Within ωB97X-D3(BJ), gaseous TaF5(CO) (name: carbonylpentafluorotantalum) is found to have a θ_max(F–Ta–F) of 158 deg.
the reaction SnFCl(g) + e⁻ → SnF(g) + Cl⁻(g) was studied in B2GP-PLYP-D3(BJ)//ωB97X-D3(BJ) (remark: not checked against measurements), where its thermochemical threshold at 0 K equals 0.51 eV.
atomic B on Ir(111) was studied in optB88-vdW//rev-vdW-DF2 (remark: the same calculation in rev-vdW-DF2 missed its lab check), where its E_f (vs. BH3(g), H2(g)) equals -1.31 eV.
Within transition-state theory on r2SCAN+rVV10, the reaction MoOF4 → MoOF3* + F* on amorphous Si3N4 with 4.3 NH2 and 4.3 NH per nm² (1.16 nm² cell, gas at 10 Pa) (remark: this method missed its lab check on sticking probabilities; an electron probably moves on adsorption; its edge-sharing tetrahedra may be unusually reactive; one patch of a glass that a learned potential made; the slab has a lower form; with estimated vibrations) is found to have a log10 of the attempt frequency for reaction from the adsorbed state in s⁻¹ at 250 °C of 12.6 and a decadic logarithm of the rate coefficient in s⁻¹ for reaction out of the adsorbed state at 250 °C of 2.4.
Within HSE06 ΔSCF on r2SCAN geometries, an O atom (neighbours Zn at 1.99 Å (which has 4 O), Zn at 2.08 Å (4 O), In at 2.10 Å (5 O), In at 2.19 Å (6 O)) in amorphous InGaZnO4 of low density (5.24 g/cm³) (defect-free, quenched sample 6) (remark: not checked against measurements; a learned potential made the glass) is found to have an O 1s core-level shift (CLS) from the mean O binding energy in the pristine film of -0.11 eV.
A C atom (in C5H7O2; bonded to H and 2 C) of reacted acetylacetone (enol) (split into C5H7O2 (on Zr) and H (on O)) on OH-terminated m-ZrO2(-111) (4.5 bridging OH nm⁻²) (adsorbed at a surface density of 0.75 × 10¹⁴ per cm²) was studied in HSE06 ΔSCF on r2SCAN+rVV10 geometries (remark: its lab check passed, but had no case like this; other products may be lower), where its C 1s XPS peak position on a binding-energy scale zeroed at the adsorbate-free surface's vacuum level and calibrated with one measured line equals 289.03 eV.
Within HSE06, a substitutional N impurity in diamond (carbon) (charge state +1) is found to have a shortest N–C distance around N (×4) of 1.54 Å and a longitudinal force constant ΦL(N–C) for the 4 C atoms nearest to N of 7.7 eV/Å².
Substitutional Au on the Ga site in wurtzite gallium mononitride (ground-state configuration in each charge state) was studied in r2SCAN (remark: not checked against measurements), where its relaxation volume of the defect with charge +1, electron chemical potential at the VBM equals 8.0 Å3, its defect relaxation volume in charge state +1 at EF = E_CBM equals 13.8 Å3, its dΔE_f/dε for (001) in-plane biaxial strain (positive in tension), q = +1, εF = 0 at the VBM equals -169 meV/% and its linear coefficient of E_f(ε) for uniaxial stress in the [100] direction, ε > 0 in tension, charge state +1, εF at the VBM equals -57 meV/%.
Within ωB97X-D3(BJ), gaseous TiCpMe (name: (cyclopentadienyl)(methyl)titanium) is found to have an E_ZPE of 3.198 eV.
free-standing InSe monolayer with Sn at the Se site was studied in r2SCAN+rVV10+SOC (remark: such values missed their lab check), where its charge-state transition level (0/1−) referenced to the VBM equals 1.67 eV, its charge-state transition level (0/1−) under the CBM equals 0.38 eV, its defect level ε(0/-1) with respect to the vacuum level equals -4.57 eV, its charge-state transition level (1−/2−) referenced to the VBM equals 2.20 eV, its charge-state transition level (1−/2−) under the CBM equals -0.15 eV and its defect level ε(-1/-2) with respect to the vacuum level equals -4.04 eV.
Within rev-vdW-DF2, adsorbed SiH3(NiPr2) on bare Cu(111) (non-dissociative adsorption, θ = 1.14 nm⁻²) (remark: at best metastable, as a reacted form is lower in r2SCAN+rVV10) is found to have a shortest adsorbate–surface Si–Cu distance of 2.40 Å.
The reaction Ru(tmm)(CO)3 → Ru(tmm)(CO)2* + CO (Ru(tmm)(CO)3 = tricarbonyl(trimethylenemethane)ruthenium) at a full inhibitor layer of butyltrihydroxysilane (bound by Si(nBu)(OH)3 → SiC4H11O3* + H*; 2.8 per nm²) on methylated amorphous SiO2 as a model for SiOCH, with 2.8 Si–CH3 nm⁻² and 1.4 OH nm⁻² (surface cell area 1.45 nm², p = 10 Pa) was studied in transition-state theory on HSE06-D3(BJ)//r2SCAN+rVV10 (remark: not checked against measurements; a surface atom is drawn up, over an unknown barrier; an unconfirmed saddle; one patch of a glass that a learned potential made; the slab may have a lower form; with estimated vibrations), where its log10 of the net turnover frequency in s⁻¹ at 150 °C, neglecting competing reactions equals -20.3, its log10 of the net turnover frequency in s⁻¹ at 250 °C, neglecting competing reactions equals -16.5 and its log10 of the net turnover frequency in s⁻¹ at 350 °C, neglecting competing reactions equals -14.0.